DFT results

HSE06 predicts that orthorhombic lead zinc tin selenide (PbZnSn$_{2}$Se$_{4}$) (Pmmm, #47) (remark: doubtful: it includes the strain energy of another functional's geometry) has a formation energy of -0.4 eV/atom.

r2SCAN gives monoclinic CdSnSiO$_{5}$ (C2/c, #15) (-2.4% uniaxial strain along [001]) an average Poisson strain of 0.295 %.

PBEsol predicts that tetragonal TiMoCu intermetallic (P4/nmm, #129) (+1.5% biaxial strain in the (100) plane) has an intrinsic resistivity at 300 K of 13 μΩ-cm.

r2SCAN gives monoclinic beryllium cadmium selenide (BeCdSe$_{2}$) (Cm, #8) a formation energy of -0.8 eV/atom.

r2SCAN gives CaZnAl6 (P4/mmm) a formation energy of -0.1 eV/atom.

PBEsol gives orthorhombic barium carbide (Ba$_{2}$C$_{3}$) (Pnnm, #58) a formation energy of 0.0 eV/atom.

r2SCAN predicts that GaAl6P7 (R3m) has a mean atomic volume of 21 A^3/atom.

HSE12 gives orthorhombic vanadium molybdenum oxide (V$_{2}$MoO$_{8}$) (Cmm2, #35) (-2.25% uniaxial strain along [010], other dimensions held) a calculated band gap E$_{g}$ of 2.7 eV.

PET-OMat-S (machine-learned potential) gives tetragonal beryllium magnesium zinc telluride (BeMgZn$_{2}$Te$_{4}$) (P-42m, #111) a lowest Γ-point phonon frequency excluding acoustic modes (imaginary reported as negative) of 54.93 1/cm.

HISS gives tetragonal NaIn$_{3}$P$_{2}$Te$_{2}$ (P-4m2, #115) (-2% biaxial strain in the (001) plane) a calculated band gap E$_{g}$ of 1.5 eV.

LDA predicts that monoclinic SbN$_{2}$S$_{2}$ (C2/m, #12) has a mean atomic volume of 21 A^3/atom.

rev-vdW-DF2 gives β-MoB (Cmcm, #63) (+3.6% biaxial strain in the (100) plane) (remark: without LO-TO splitting) a highest phonon wavenumber at q = 0 (without LO–TO splitting) of 584 1/cm.

PBEsol+D3(BJ) predicts that orthorhombic BiNO$_{2}$F$_{6}$ (Cmmm, #65) (at 1.5 GPa) (remark: without LO-TO splitting) has a highest phonon wavenumber at q = 0 (without LO–TO splitting) of 2356 1/cm.

PBEsol gives monoclinic RuPSe (P2$_{1}$/c, #14) (+2.25% biaxial strain in the (001) plane, other dimensions held) a lowest Γ-point phonon frequency excluding acoustic modes (imaginary reported as negative) of 129.9 1/cm.

PET-MAD-S 1.6 (machine-learned potential) gives monoclinic Cu$_{2}$HgGeTe$_{2}$SSe (Cm, #8) a S-wave velocity of the polycrystalline material of 1.815 km s⁻¹ and a θ$_{D}$ from elastic constants of 207.1 K.

HSE06 predicts that tetragonal barium indium nitride (BaInN) (P4/nmm, #129) has a mean atomic volume of 24 A^3/atom.